Computed values

TASK on r²SCAN geometries run on InAlP2:Ge (P-4m2, [Ge] = 3.4×10²⁰ cm⁻³, 3.12% of Al sites), ordered alloy, periodic array of neutral dopants, at the undoped r2SCAN lattice, no spin-orbit coupling (remark: not checked against measurements) finished: computed mean energy of the minority-spin Ge s level in the gap (above the valence band edge) = 2.30 eV, computed bottom of the minority-spin Ge s level in the gap (above the valence band edge) = 2.11 eV, computed top of the minority-spin Ge s level in the gap (above the valence band edge) = 2.37 eV, filling of the minority-spin Ge s level in the gap = 1 %, share on Ge of the minority-spin Ge s level in the gap = 30 %